Computed values

pyrochlore In₂Ge₂O₇, substitutional rhenium impurity at the germanium site, 1 of 8 replaced
functional: r2SCAN
unit-cell edge length a: 9.789 Å
avg. dopant–NN distance (6 neighbors): 1.989 Å
volumetric strain based on volume per atom: 1.580 %